First-principles data

Crystal  Space group  System  Method  Result
stannite Cu2HgSnS4  -  Pb_Sn center, 1 out of 4  r²SCAN  lattice parameter a 5.605 Å; unit cell dimension c 10.98 Å; mean dopant-site bond length (CN = 4) 2.580 Å; lattice volume change on a per-atom basis 1.032 %
YCuPb(10-10) slab  P63mc, hexagonal  15.8 Å thick film  r²SCAN  ⟨dNN⟩ 2.784 Å; geometric slab thickness excluding atomic radii 14.90 Å; minimum nearest-neighbour distance 2.689 Å
In4GaP2As3  C2  -  r²SCAN+D3(BJ)-ATM  volume per atom 25.8 A^3/atom
Ba2Na2SeSF2  Imma  -  PBEsol  mixing energy relative to BaNaSeF and BaNaSF in the P4/nmm structure 3.399 meV atom⁻¹; direction-averaged hole mass mh (harmonic mean) 0.994 m₀